According to HSE06, MgCd2Cl6 (C2/m, no. 12) (with the lattice vectors of MgZn2Cl6) has a calculated minimum vertical band gap of 5.518 eV.

According to PBEsol+DMFT, PtCo7 (P-6m2, no. 187) has a calculated band gap of 0.00 eV.